Calculated properties

Calculations on an O atom (bonded to 1 In and 3 Zn; 3.98 Å from the defect) at interstitial H (charge +1; as a hydroxyl; nearest metals Zn at 2.4 Å, Zn at 2.4 Å, Zn at 2.5 Å, Zn at 2.6 Å and Zn at 2.7 Å) in a-In-Zn-O (cation ratio In:Zn = 1:5) with HSE06 on r2SCAN geometries (remark: such values missed their lab check; a learned potential made the glass; includes a lasting rearrangement of the glass) yield a NQCC C_Q for ¹⁷O of -3.10 MHz.
With LAK on r2SCAN geometries, we obtain for an O atom (bonded to 2 In and 3 Zn; 3.29 Å from the defect) at interstitial H (charge -1; as H on metal; nearest metals In at 1.9 Å, In at 2.0 Å, Zn at 2.8 Å, In at 2.9 Å and Zn at 3.1 Å) in amorphous In-Zn oxide (In:Zn = 1:2) (remark: such values missed their lab check; a learned potential made the glass; usually not the lowest form at this charge) a NQCC C_Q for ¹⁷O of -2.82 MHz.
Calculations on an O atom (bonded to 1 In and 2 Ga at 1.83 to 2.58 Å) in a-In–Ga–Zn–O with cation ratio In:Ga:Zn = 2:3:1 (defect-free, quenched sample 8) with r2SCAN meta-GGA (remark: such values missed their lab check; a learned potential made the glass) yield a NQCC C_Q for ¹⁷O of 4.75 MHz and an asymmetry parameter η of the electric field gradient tensor of 0.65.
Calculations on an O atom (bonded to 1 Ga and 3 Zn; 3.09 Å from the defect) at an O vacancy (charge +2; the missing O was bonded to 4 Zn; nearest metals Zn at 2.1 Å, Zn at 2.6 Å, Zn at 2.8 Å, Zn at 2.9 Å and Ga at 3.5 Å) in amorphous In-Ga-Zn oxide (In:Ga:Zn = 1:3:6) with HSE06 on r2SCAN geometries (remark: such values missed their lab check; a learned potential made the glass) yield a NQCC C_Q for ¹⁷O of 4.14 MHz.
Calculations on an O atom (bonded to 1 In, 1 Ga and 1 Zn at 1.82 to 2.04 Å) in amorphous In-Ga-Zn oxide (In:Ga:Zn = 1:2:1) (defect-free, quenched sample 6) with r2SCAN meta-GGA (remark: such values missed their lab check; a learned potential made the glass) yield a NQCC C_Q for ¹⁷O of 5.60 MHz and an asymmetry parameter η of the electric field gradient tensor of 0.38.
With HSE06 on r2SCAN geometries, we obtain for an O atom (bonded to 2 In and 2 Zn at 2.03 to 2.44 Å) in a-In–Ga–Zn–O with cation ratio In:Ga:Zn = 5:1:6 (defect-free, quenched sample 7) (remark: such values missed their lab check; a learned potential made the glass) a NQCC C_Q for ¹⁷O of -2.64 MHz.
With r2SCAN meta-GGA, we obtain for an O atom (bonded to 1 In and 2 Ga; 2.93 Å from the defect) at interstitial H (charge -1; as a hydroxyl; nearest metals In at 2.7 Å, In at 2.7 Å, In at 2.7 Å, In at 2.8 Å and Ga at 3.1 Å) in a-In–Ga–Zn–O with cation ratio In:Ga:Zn = 3:1:1 (remark: such values missed their lab check; a learned potential made the glass; metals trap two of the electrons, and in HSE06 such forms are almost never as stable as charge +1; includes a lasting rearrangement of the glass) a NQCC C_Q for ¹⁷O of 5.04 MHz and an asymmetry parameter η of the electric field gradient tensor of 0.69.
Calculations on an O atom (bonded to 2 Ga and 1 Zn; 3.19 Å from the defect) at an O vacancy (charge +2; the missing O was bonded to 2 Ga and 1 Zn; nearest metals Ga at 2.0 Å, Ga at 2.3 Å, Zn at 2.5 Å, Ga at 3.1 Å and Ga at 3.4 Å) in a-Ga-Zn-O (cation ratio Ga:Zn = 2:1) with r2SCAN meta-GGA (remark: such values missed their lab check; a learned potential made the glass; includes a lasting rearrangement of the glass) yield a NQCC C_Q for ¹⁷O of 4.49 MHz and an asymmetry parameter η of the electric field gradient tensor of 0.15.
With LAK on r2SCAN geometries, we obtain for an O atom (bonded to 3 Ga; 3.27 Å from the defect) at interstitial H (charge +1; as a hydroxyl; nearest metals Ga at 2.3 Å, Ga at 2.5 Å, Ga at 2.5 Å, Ga at 2.7 Å and Ga at 3.2 Å) in a-In-Ga-O (cation ratio In:Ga = 1:5) (remark: such values missed their lab check; a learned potential made the glass) a NQCC C_Q for ¹⁷O of 2.92 MHz.
Calculations on an O atom (bonded to 2 In and 1 Ga at 1.84 to 2.25 Å) in a-In-Ga-O (cation ratio In:Ga = 3:1) (defect-free, quenched sample 6) with HSE06 on r2SCAN geometries (remark: such values missed their lab check; a learned potential made the glass) yield a NQCC C_Q for ¹⁷O of 4.69 MHz.
Calculations on an O atom (bonded to 3 In; 2.92 Å from the defect) at interstitial H (charge -1; as a hydroxyl; nearest metals Ga at 2.5 Å, In at 2.7 Å, In at 2.9 Å, In at 2.9 Å and In at 2.9 Å) in amorphous In-Ga-Zn oxide (In:Ga:Zn = 10:1:1) with HSE06 on r2SCAN geometries (remark: such values missed their lab check; a learned potential made the glass; metals trap two of the electrons, and in HSE06 such forms are almost never as stable as charge +1) yield a NQCC C_Q for ¹⁷O of 4.09 MHz.
With LAK on r2SCAN geometries, we obtain for an O atom (bonded to 3 In and 1 Ga; to 4 In without the defect; 3.54 Å from the defect) at interstitial H (charge -1; as a hydroxyl; nearest metals Ga at 2.4 Å, Ga at 2.6 Å, Ga at 2.6 Å, In at 2.7 Å and In at 3.4 Å) in amorphous In-Ga oxide (In:Ga = 1:1) (remark: such values missed their lab check; a learned potential made the glass; metals trap two of the electrons, and in HSE06 such forms are almost never as stable as charge +1) a NQCC C_Q for ¹⁷O of 2.93 MHz.
Calculations on an O atom (bonded to 3 Ga; 2.63 Å from the defect) at an O vacancy holding one H (charge -1; as H on metal; the missing O was bonded to 2 In and 2 Ga; nearest metals In at 1.8 Å, Ga at 2.0 Å, In at 2.1 Å, Ga at 2.5 Å and Ga at 3.7 Å) in a-In-Ga-O (cation ratio In:Ga = 1:2) with HSE06 on r2SCAN geometries (remark: such values missed their lab check; a learned potential made the glass; metals trap two of the electrons, and in HSE06 such forms are almost never as stable as charge +1) yield a NQCC C_Q for ¹⁷O of 6.45 MHz.
With HSE06 on r2SCAN geometries, we obtain for an O atom (bonded to 1 In, 2 Ga and 1 Zn at 1.93 to 2.27 Å) in a-In–Ga–Zn–O with cation ratio In:Ga:Zn = 1:4:1 (defect-free, quenched sample 4) (remark: such values missed their lab check; a learned potential made the glass) a NQCC C_Q for ¹⁷O of 2.38 MHz.
Calculations on an O atom (bonded to 2 In and 2 Zn; 3.21 Å from the defect) at interstitial H (charge -1; as a hydroxyl; nearest metals Zn at 2.3 Å, Zn at 2.4 Å, In at 2.5 Å, Zn at 2.7 Å and Ga at 2.8 Å) in amorphous In-Ga-Zn oxide (In:Ga:Zn = 5:1:3) with r2SCAN meta-GGA (remark: such values missed their lab check; a learned potential made the glass; the structure isn't a minimum in HSE06; it may ionize in a larger cell; metals trap two of the electrons, and in HSE06 such forms are almost never as stable as charge +1; includes a lasting rearrangement of the glass) yield a NQCC C_Q for ¹⁷O of -1.05 MHz and an asymmetry parameter η of the electric field gradient tensor of 0.71.
With HSE06 on r2SCAN geometries, we obtain for an O atom (bonded to 2 In and 2 Zn; 3.64 Å from the defect) at interstitial H (charge -1; as a hydroxyl; nearest metals In at 2.4 Å, In at 2.5 Å, Zn at 2.6 Å, Zn at 2.8 Å and In at 3.0 Å) in amorphous In-Zn oxide (In:Zn = 1:3) (remark: such values missed their lab check; a learned potential made the glass; it may ionize in a larger cell; metals trap two of the electrons, and in HSE06 such forms are almost never as stable as charge +1) a NQCC C_Q for ¹⁷O of 3.76 MHz.
With HSE06 on r2SCAN geometries, we obtain for an O atom (bonded to 2 In and 1 Ga; to 2 In and 2 Ga without the defect; 2.57 Å from the defect) at interstitial H (charge -1; as a hydroxyl; nearest metals Ga at 2.4 Å, In at 2.7 Å, Ga at 2.8 Å, Ga at 3.0 Å and Ga at 3.0 Å) in a-In–Ga–Zn–O with cation ratio In:Ga:Zn = 3:2:1 (remark: such values missed their lab check; a learned potential made the glass; metals trap two of the electrons, and in HSE06 such forms are almost never as stable as charge +1) a NQCC C_Q for ¹⁷O of 3.32 MHz.
With HSE06 on r2SCAN geometries, we obtain for an O atom (bonded to 1 In, 1 Ga and 2 Zn; 3.93 Å from the defect) at interstitial H (charge +1; as a hydroxyl; nearest metals Zn at 2.5 Å, Zn at 2.5 Å, Zn at 2.6 Å, In at 2.7 Å and In at 3.2 Å) in a-In–Ga–Zn–O with cation ratio In:Ga:Zn = 2:1:3 (remark: such values missed their lab check; a learned potential made the glass; includes a lasting rearrangement of the glass) a NQCC C_Q for ¹⁷O of 3.43 MHz.
With HSE06 on r2SCAN geometries, we obtain for an O atom (bonded to 4 Zn at 1.94 to 1.99 Å) in a-Ga-Zn-O (cation ratio Ga:Zn = 1:5) (defect-free, quenched sample 7) (remark: such values missed their lab check; a learned potential made the glass) a NQCC C_Q for ¹⁷O of 2.14 MHz.
With HSE06 on r2SCAN geometries, we obtain for an O atom (bonded to 3 In; 2.53 Å from the defect) at an O vacancy (charge 0; the missing O was bonded to 4 In; nearest metals In at 2.0 Å, In at 2.0 Å, In at 2.5 Å, In at 2.6 Å and In at 3.3 Å) in a-In-Zn-O (cation ratio In:Zn = 2:1) (remark: such values missed their lab check; a learned potential made the glass; it may ionize in a larger cell; includes a lasting rearrangement of the glass) a NQCC C_Q for ¹⁷O of 5.22 MHz.
Calculations on an O atom (bonded to 1 Ga and 3 Zn; 3.89 Å from the defect) at an O vacancy (charge +2; the missing O was bonded to 2 Ga and 2 Zn; nearest metals Zn at 2.1 Å, Ga at 2.2 Å, Ga at 2.5 Å, Zn at 2.6 Å and Zn at 3.1 Å) in a-Ga-Zn-O (cation ratio Ga:Zn = 1:2) with HSE06 on r2SCAN geometries (remark: such values missed their lab check; a learned potential made the glass; includes a lasting rearrangement of the glass; the sign means little, as η is near 1) yield a NQCC C_Q for ¹⁷O of -1.86 MHz.
Calculations on an O atom (bonded to 1 In and 3 Zn; to 2 In and 2 Zn without the defect; 3.61 Å from the defect) at an O vacancy (charge +2; the missing O was bonded to 1 In and 3 Zn; nearest metals Zn at 1.9 Å, Zn at 2.4 Å, Zn at 2.4 Å, In at 2.6 Å and Zn at 3.1 Å) in a-In–Ga–Zn–O with cation ratio In:Ga:Zn = 2:1:2 with LAK on r2SCAN geometries (remark: such values missed their lab check; a learned potential made the glass) yield a NQCC C_Q for ¹⁷O of 3.08 MHz.
Calculations on an O atom (bonded to 2 Ga and 1 Zn; 2.78 Å from the defect) at an O vacancy (charge +2; the missing O was bonded to 2 Ga and 2 Zn; nearest metals Ga at 1.7 Å, Zn at 2.1 Å, Ga at 2.5 Å, Zn at 2.7 Å and Ga at 3.1 Å) in InGaZnO₄ (amorphous, low density, 4.75 g/cm³) with LAK on r2SCAN geometries (remark: such values missed their lab check; a learned potential made the glass; includes a lasting rearrangement of the glass) yield a NQCC C_Q for ¹⁷O of 4.66 MHz.
Calculations on an O atom (neighbours Ga at 1.84 Å (which has 4 O), Ga at 1.92 Å (4 O), Zn at 1.98 Å (3 O); 2.45 Å from the defect) at an O vacancy holding one H (charge +1; as H on metal; the missing O was bonded to 1 Ga and 3 Zn; nearest metals Zn at 1.9 Å, Zn at 1.9 Å, Ga at 2.0 Å, Zn at 2.4 Å and Zn at 3.7 Å) in a-Ga-Zn-O (cation ratio Ga:Zn = 1:1) with LAK on r2SCAN geometries (remark: such values missed their lab check; a learned potential made the glass) yield a NQCC C_Q for ¹⁷O of 4.77 MHz and an asymmetry parameter η of the electric field gradient tensor of 0.87.